Relaxed structures from a DFT study of cleavage through a sheet of Te on Rh sites in the (111) plane of Rh (Fm-3m); 4.0 Te per nm² or 1 per 4 primitive cells of the plane, neutral cell, cut between atomic planes 2.19 Å apart

They can include metastable forms, forms that only their symmetry keeps from distorting, and reference structures, such as a clean host or a free molecule. Many lattices were held, and may come from another functional. Learned potentials proposed many of the starting structures, and made any amorphous part.

A slab (27 Rh and 1 Te atoms), relaxed in r2SCAN with the first 4 atoms held:
28
Lattice="5.3743 0 0 2.6871 4.6543 0 0 0 25.7" pbc="T T F"
Rh 1.344 0.775 12.832
Rh 4.031 0.775 12.832
Rh 2.687 3.102 12.832
Rh 5.375 3.102 12.832
Rh 1.344 0.775 6.288
Rh 4.032 0.773 6.294
Rh 2.685 3.102 6.294
Rh 5.376 3.104 6.294
Rh 2.687 1.55 8.435
Rh 5.375 1.551 8.435
Rh 4.03 3.878 8.435
Rh 6.718 3.878 8.444
Rh 0.002 0 10.619
Rh 2.686 0 10.619
Rh 1.344 2.324 10.619
Rh 4.031 2.326 10.62
Rh 2.695 1.546 15.034
Rh 5.375 1.559 15.034
Rh 4.023 3.874 15.034
Rh 6.718 3.878 15.016
Rh 2.685 0.012 17.2
Rh 4.031 2.326 17.242
Rh 6.708 2.318 17.2
Rh 2.7 4.649 17.2
Rh 4.275 0.783 19.394
Rh 2.572 2.887 19.394
Rh 5.246 3.309 19.394
Te 1.344 0.775 20.245

A slab (27 Rh and 1 Te atoms), relaxed in r2SCAN with the first 4 atoms held:
28
Lattice="5.3743 0 0 2.6871 4.6543 0 0 0 25.7" pbc="T T F"
Rh 1.344 0.776 12.832
Rh 4.031 0.776 12.832
Rh 2.688 3.103 12.832
Rh 5.375 3.103 12.832
Rh 1.344 0.776 6.297
Rh 4.031 0.773 6.3
Rh 2.685 3.105 6.3
Rh 5.377 3.105 6.3
Rh 2.689 1.552 8.445
Rh 5.374 1.552 8.445
Rh 4.031 3.878 8.445
Rh 6.718 3.879 8.444
Rh 0 0 10.621
Rh 2.688 0 10.621
Rh 1.344 2.328 10.621
Rh 4.031 2.328 10.626
Rh 2.688 1.552 15.04
Rh 5.374 1.552 15.04
Rh 4.031 3.878 15.04
Rh 6.718 3.879 15.023
Rh 0.005 0.003 17.221
Rh 2.683 0.003 17.221
Rh 1.344 2.323 17.221
Rh 4.031 2.328 17.208
Rh 4.031 0.789 19.39
Rh 2.699 3.097 19.39
Rh 5.363 3.097 19.39
Te 1.344 0.776 19.765

A periodic cell of the crystal with a sheet of the guest (Rh27Te), relaxed in r2SCAN:
{"group": "R-3m", "cell": {"a": 5.374, "c": 46.545}, "sites": [["Rh", "6c", 0, 0, 0.1431], ["Rh", "6c", 0, 0, 0.2851], ["Rh", "6c", 0, 0, 0.4299], ["Rh", "9e", 0, 0.5, 0], ["Rh", "18h", 0, 0.5, 0.857], ["Rh", "18h", 0.0002, 0.5001, 0.4291], ["Rh", "18h", 0.0032, 0.5016, 0.2845], ["Te", "3a", 0, 0, 0]]}
